First-principles data

We ran r2SCAN on oxygen at an interstitial site in tetragonal Nb8Ni2PdSb4 (#121) and found that its binding energy of one added O atom is 1.70 eV, its volume that one added O atom takes up is 11.9 Å³ and its change of the cell's net moment with one O atom added is 0.00 μB.
We ran r2SCAN on LiRh4Al3 (Im-3m) and found that its bulk modulus is 192 GPa.